Compound & Space group & Theory & Result \\
\hline
Ca2SrBr6 & C2/m & r2SCAN+rVV10 & vertical distance between the top and bottom atoms of a layer 3.21 Å; bulk interlayer spacing 6.16 Å; distance of closest approach between atoms of different layers 3.79 Å \\
Ba2Pt & P-3m1 & r2SCAN+rVV10 & vertical distance between the top and bottom atoms of a layer 3.28 Å; strain ε of the layer when freed from the bulk 0.5 %; bulk interlayer spacing 7.51 Å; distance of closest approach between atoms of different layers 4.91 Å \\
BaSe2O5 & C2/c & r2SCAN+rVV10 & vertical distance between the top and bottom atoms of a layer 3.41 Å; bulk interlayer spacing 5.84 Å; distance of closest approach between atoms of different layers 2.72 Å \\
Ba3S2 & R-3m & r2SCAN+rVV10 & vertical distance between the top and bottom atoms of a layer 7.33 Å; strain ε of the layer when freed from the bulk -0.7 %; bulk interlayer spacing 11.49 Å; distance of closest approach between atoms of different layers 4.93 Å \\
ScSBr & Pmmn & r2SCAN+rVV10 & vertical distance between the top and bottom atoms of a layer 5.83 Å; bulk interlayer spacing 7.94 Å; distance of closest approach between atoms of different layers 3.83 Å \\
Ta7Te12 & C2/m & r2SCAN+rVV10 & vertical distance between the top and bottom atoms of a layer 10.59 Å; strain ε of the layer when freed from the bulk 0.0 %; bulk interlayer spacing 13.98 Å; distance of closest approach between atoms of different layers 3.99 Å \\
OsOCl2 & Immm & r2SCAN+rVV10 & vertical distance between the top and bottom atoms of a layer 3.19 Å; bulk interlayer spacing 5.50 Å; distance of closest approach between atoms of different layers 3.48 Å \\
Pt3P2S8 & P-3m1 & r2SCAN+rVV10 & vertical distance between the top and bottom atoms of a layer 8.67 Å; strain ε of the layer when freed from the bulk 0.4 %; bulk interlayer spacing 7.35 Å; distance of closest approach between atoms of different layers 3.61 Å \\